[r2SCAN+rVV10] Sr2CoO3Cl (No. 129), NM calculation (remark: doubtful: the run may have ended in a false, metastable or unconverged electronic or spin state): energy relative to the ferromagnetic start = -13.63 meV per Co atom
[DFT-r2SCAN] ScHfCoZn (No. 99), magnetic moments reversed on every other (001) plane (remark: doubtful: it includes the strain energy of another functional's geometry): energy relative to the ferromagnetic start = -8.75 meV per Co atom
[WC] Co2AlSi (No. 225), NM calculation (remark: doubtful: it includes the strain energy of another functional's geometry): energy relative to the ferromagnetic start = 36.74 meV per Co atom
[PBEsol+SOC] Co4Si (No. 87), NM calculation (remark: doubtful: it includes the strain energy of another functional's geometry): energy relative to the ferromagnetic start = -11.44 meV per Co atom